Computed values

1. indium gallium zinc oxide InGaZnO4 (P2/m, #10), O_{i}–O_{i} complex, Ga and Zn ordered in rows, charge -2, C1 symmetry, local vibrational mode: the highest of 2, mainly a stretch of O-O: r2SCAN (remark: the structure may be metastable in r2SCAN; may depend on the cell's size and k-points) share of the mode's kinetic energy (on the defect's O nearest to O) 0.51, share of the mode's kinetic energy (on an O 1.50 Å from the defect's O) 0.48
2. Ge-Si bond breaking by HF(aq) in SiGe modeled as a Ge(SiH3)F2-SiH3 cluster, 3 extra explicit H2O, [etchant] = 1 M, direct route, no adduct: ωB97M-V/C-PCM//B3LYP-D4 (remark: this method missed its lab check; the change with temperature is unreliable; ωB97M-V's barriers for Ge and SiGe are far above those from measured etch rates) log10 of the Eyring rate per bond in s⁻¹ (80 °C, 1 mol/L of etchant) -13.4
3. amorphous Al2O3 with 7.2 OH/nm², reaction O-[C2H6ClSi]* + MoO2Cl2 → O-MoOCl2(O[C2H6ClSi])* at a full inhibitor layer of dichlorodimethylsilane (bound by SiMe2Cl2 + H* → SiC2H6Cl* + HCl; 3.6 per nm²), less one molecule per cell,, simulation cell cross-section 1.11 nm²: r2SCAN+rVV10 (remark: one patch of a glass that a learned potential made; the slab has a lower form) reacting Si-O distance at the transition state (shorter of two) 1.73 Å, reacting Si-O distance at the transition state (longer of two) 2.14 Å, reacting Mo-O distance at the transition state 1.96 Å
4. bare W(110), reaction [C5H14NSi]* + Hf(OtBu)4 → OtBu* + [C5H14NSi]Hf(OtBu)3* (Hf(OtBu)4 = tetrakis(tert-butoxo)hafnium) at a full inhibitor layer of (dimethylamino)trimethylsilane (bound by SiMe3(NMe2) → SiC5H14N* + ½ H2; 2.0 per nm²), 1.48 nm² cell, gas at 10 Pa: transition-state theory on optB88-vdW//r2SCAN+rVV10 (remark: not checked against measurements; from a constrained structure, not a true saddle; the final products' energy is unknown; with estimated vibrations) log10 of the net rate per site in s⁻¹, ignoring competing reactions (150 °C) -29.2, log10 of the net rate per site in s⁻¹, ignoring competing reactions (250 °C) -25.1, log10 of the net rate per site in s⁻¹, ignoring competing reactions (350 °C) -22.2
5. amorphous In-Ga-Zn oxide (In:Ga:Zn = 2:2:1), O atom (bonded to 1 In, 1 Ga and 1 Zn at 1.89 to 2.20 Å), defect-free, quenched sample 2: LAK on r2SCAN geometries (remark: such values missed their lab check; a learned potential made the glass) quadrupole coupling C_Q of ¹⁷O 3.50 MHz
6. Pt adatom on pristine freestanding monolayer h-BN, as-landed position, N_sheet = 72 with PBC: HSE06+rVV10 on r2SCAN+rVV10 geometries highest filled level relative to the vacuum (on the atom's side) -5.75 eV, lowest empty level relative to the vacuum (on the atom's side) -2.87 eV
7. silicon-doped ZrO2, monoclinic P21/c polymorph, 18.8% cation-site doping, cell and ions relaxed to zero stress, single Zr26Si6O64 SQS cell: r2SCAN+rVV10 (remark: the monoclinic phase is strongly distorted; a more distorted form of the stress-free monoclinic phase is lower) density 5.484 g/cm³, effective polar phonon frequency 341 cm-1
8. the gas-phase reaction Sn(CH2tBu)Cl3 → SnCl3 + CH2tBu: a collision-limit estimate on PBE0-D3(BJ) (remark: not checked against measurements) log10 of an upper bound on the high-pressure rate constant in s⁻¹ (200 °C) -9.7, log10 of an upper bound on the high-pressure rate constant in s⁻¹ (300 °C) -4.4, log10 of an upper bound on the high-pressure rate constant in s⁻¹ (400 °C) -0.7
9. atomic H adsorbed on Si0.5Ge0.5(100), with OH on each dimer's Si and H on its Ge, on alternate sides of the row, 0.82 adsorbates per nm²: RPBE-D3//r2SCAN+rVV10 (remark: not checked against measurements; one random arrangement of the alloy; a bond of the surface opens) adsorption energy (negative if bound) -1.52 eV, adsorption energy (against half a free H2 molecule) 0.77 eV
10. H12Si108 model of a-Si:H with 10% H, reaction Si-Si + NH3 → Si-NH2 + H-Si of one molecule with one Si-Si bond, one scissile bond of 2.49 Å, chosen for a low-energy TS, Si under attack linked to 4 Si, leaving-group Si linked to 4 Si at 82°, 111° and 132° to the scissile bond: PBE0-D3(BJ) on r2SCAN+rVV10 geometries (remark: the same calculation in r2SCAN+rVV10 missed its lab check on reaction energies; a learned potential made the glass; some cells of the glass have a lower form) reaction energy (from the free gas and the empty glass, negative if favourable) -0.82 eV
11. wurtzite-structure AlN with 16.7% of its cation sites occupied by Cr, cell and ions relaxed to zero stress, single Al40Cr8N48 SQS cell: HSE06 longitudinal sound speed along c at open circuit 9.55 km/s
12. reaction cyclo[C(CH2CH3)CH2CH2CHCH]* → EtCpH* + H* on Si-terminated IrSi(011) (axes b < a < c), EtCpH: 1-ethylcyclopentadiene: r2SCAN+rVV10//rev-vdW-DF2 (remark: not checked against measurements) reaction energy (each species adsorbed separately) -0.09 eV
13. β-Si3N4(0001) surface with 6.0 NH2 and 6.0 NH groups per nm², F atom (in C2F3O2, which has no bond to the surface; bonded to C; one of 3 alike) of reacted CF3COOH (split into C2F3O2 (with no bond to the surface) and H (on N)), adsorbate coverage of 0.67 per nm²: PBEsol ΔSCF on r2SCAN+rVV10 geometries (remark: its lab check passed, but had no case like this; other products may be lower) core-level F 1s binding energy (from the vacuum level of the adsorbate-free surface, calibrated to one measured line) 692.02 eV
14. bare (111)-oriented iridium surface, C atom (in C4CrO4; bonded to O and Cr; one of 3 alike) of reacted Cr(CO)6 (split into C4CrO4 (on Ir) and 2 × CO (on Ir)), adsorbate coverage of 0.98 per nm²: r2SCAN ΔSCF on r2SCAN+rVV10 geometries (remark: not checked against measurements; other products may be lower) core-level C 1s binding-energy shift (relative to C bonded to O and Cr in gaseous Cr(CO)6, after adding the adsorbate-free surface's work function) -2.69 eV, initial-state part of the C 1s shift (relative to C bonded to O and Cr in gaseous Cr(CO)6, after adding the adsorbate-free surface's work function) -0.04 eV, final-state (screening) part of the C 1s shift (relative to C bonded to O and Cr in gaseous Cr(CO)6, after adding the adsorbate-free surface's work function) -2.65 eV
15. gas-phase reaction Ti(NEt2)4 + H2S → Ti(NEt2)3(SH) + HNEt2: ωB97M(2)//PBE0-D3(BJ) (remark: not checked against measurements; the barrier from the reactants' complex may be much higher) activation enthalpy at 298 K (one step, from separated reactants) 3.4 kJ/mol
16. gaseous SiI(NMe2)⁺, doublet, cation of: (dimethylamido)iodosilicon: ωB97X-D3(BJ) Si-I distance 2.345 Å, Si-N distance 1.645 Å, I-Si-N angle 123 degrees